Computed values

We ran PET-OMAD-S (machine-learned potential) on chalcopyrite ZGP (+2% strain applied along the [110] axis) and found that its energy relative to the unstrained cell is 3.000 meV/atom and its uniaxial stress, positive in tension is 2.404 GPa.

When MgSnP2O8 [C2/m] (-1% biaxial strain in the (010) plane) is calculated with r²SCAN, the energy relative to the unstrained cell is 1.464 meV/atom and the mean in-plane stress, positive in tension is -1.554 GPa.

We ran MACE-MPA-0 (machine-learned potential) on nickel (+0.75% strain applied along the [111] axis) and found that its energy relative to the unstrained cell is 0.637 meV/atom and its uniaxial stress, positive in tension is 2.484 GPa.

When C14 Co2Ta [P63/mmc] ((0001)-plane biaxial strain: +0.5%) is calculated with PET-OMat-S (machine-learned potential), the energy relative to the unstrained cell is 0.805 meV/atom and the mean in-plane stress, positive in tension is 2.013 GPa.

We ran PET-OMat-S (machine-learned potential) on β-Sn [I41/amd] (+2.4% uniaxial strain along [001]) and found that its energy relative to the unstrained cell is 3.955 meV/atom and its uniaxial stress, positive in tension is 1.746 GPa.

We ran PET-OMAD-S+D3(BJ) (machine-learned potential) on K2NiF4-type dicalcium germanate (+1.5% strain applied along the [110] axis) and found that its energy relative to the unstrained cell is 1.702 meV/atom and its uniaxial stress, positive in tension is 3.180 GPa.

When monoclinic MoHfTi2C4 [C2/m] ((001)-plane biaxial strain: +1.5%) is calculated with CHGNet 0.3.0 (machine-learned potential), the energy relative to the unstrained cell is 5.743 meV/atom and the mean in-plane stress, positive in tension is 5.479 GPa.

We ran r²SCAN on CsBrF6 [R-3m] (+3% uniaxial strain along [0001], other dimensions held) and found that its energy relative to the unstrained cell is -0.067 meV/atom and its uniaxial stress, positive in tension is 0.575 GPa.

We ran HSEsol on trigonal TiTa2Si3C6 [P3m1] ((11-20)-plane biaxial strain: +1%) and found that its energy relative to the unstrained cell is 3.056 meV/atom and its mean in-plane stress, positive in tension is 4.297 GPa.

When rhombohedral Te3As4 [R-3m] ((0001)-plane biaxial strain: -2.4%) is calculated with r2SCAN+D3(BJ), the energy relative to the unstrained cell is 8.748 meV/atom and the mean in-plane stress, positive in tension is -2.114 GPa.

We ran r²SCAN on Sc2In2Al3N7 [Cm] (-0.8% uniaxial strain along [010]) and found that its energy relative to the unstrained cell is 0.584 meV/atom and its uniaxial stress, positive in tension is -2.032 GPa.

When tetragonal CuAg7 [P4/mmm] ((110)-plane biaxial strain: +2%) is calculated with GFN1-xTB (tight binding), the energy relative to the unstrained cell is 3.966 meV/atom and the mean in-plane stress, positive in tension is 1.428 GPa.

We ran MACE-MPA-0 (machine-learned potential) on SnGeSeTe [R3m] (+1% biaxial strain in the (10-10) plane) and found that its energy relative to the unstrained cell is 0.737 meV/atom and its mean in-plane stress, positive in tension is 0.412 GPa.

We ran SevenNet-0 (machine-learned potential) on MgCu4P2 [R-3m] (+1% uniaxial strain along [11-20]) and found that its energy relative to the unstrained cell is 0.114 meV/atom and its uniaxial stress, positive in tension is 0.304 GPa.

When tetragonal Ga5InAg [P4/mmm] (+2.4% biaxial strain in (110), no Poisson relaxation) is calculated with r2SCAN+SOC (remark: doubtful), the energy relative to the unstrained cell is 5.861 meV/atom.

We ran GGA-PBEsol on monoclinic Sn6Cu5Au [C2/m] (shear strain of +6.75% between the [001] and [010] directions) (remark: doubtful) and found that its energy relative to the unstrained cell is 6.436 meV/atom.